Simulation summary

trigonal Ga₂InScO₆ (P3m1, trigonal) | GW (G0W0 from PBE) | computed lowest direct bandgap 3.353 eV
trigonal ordered MoS₀.₅SeTe₀.₅ (P3m1, trigonal), (0001) in-plane biaxial strain of +0.75% | GW (G0W0 from PBE) (remark: doubtful) | computed lowest direct bandgap 1.973 eV
trigonal Se (P3221), +2% biaxial strain in the (0001) plane, other dimensions held | r²SCAN+D3(BJ) | energy relative to the unstrained structure 0.467 meV/atom | direction-averaged in-plane stress σip (positive for tension) 0.545 GPa
orthorhombic Cr₂MgO₄ (Cmc2₁, orthorhombic), -1% strain applied along the [001] axis | rigid-ion Morse (force field) | energy relative to the unstrained structure 0.963 meV/atom | σ (uniaxial, tension positive) -3.256 GPa
trigonal HfSi₃C₂Ge₂ (P3m1, trigonal) | SCAN | DOS within ~0.2 eV of EF 0.255 states/eV per atom
monoclinic ordered NbAs₀.₅P₀.₅ (Cm, monoclinic), under uniaxial strain of -4.5% in the [100] direction, other dimensions fixed | PET-MAD-S 1.6 (machine-learned potential) | energy relative to the unstrained structure 26.64 meV/atom | σ (uniaxial, tension positive) -12.08 GPa
tetragonal AlPO₄ (I4̄, tetragonal), (001) in-plane biaxial strain of -1% | r2SCAN | energy relative to the unstrained structure 0.329 meV/atom | direction-averaged in-plane stress σip (positive for tension) -0.344 GPa
zinc-blende InP (F-43m), -4.5% biaxial strain in the (001) plane | SCAN | energy relative to the unstrained structure 36.03 meV/atom | direction-averaged in-plane stress σip (positive for tension) -4.780 GPa
cubic MgCsF₃ (Pm3̄m, cubic) | SCAN | ΔEf -3.5 eV/atom
trigonal InAl₂N₃ (P3̄m1, trigonal), under biaxial strain of +2% in the (0001) plane, other dimensions fixed | PBE | energy relative to the unstrained structure 12.96 meV/atom | direction-averaged in-plane stress σip (positive for tension) 10.21 GPa
Al3GaP2As2 (Fmm2) | GW (G0W0 from PBEsol) | computed band gap 1.9 eV
PdAg2Cu3Sn2 (Pm), -1.6% uniaxial strain along [100] | LDA | DOS within ~0.2 eV of EF 0.300 states/eV per atom | σ (uniaxial, tension positive) -1.544 GPa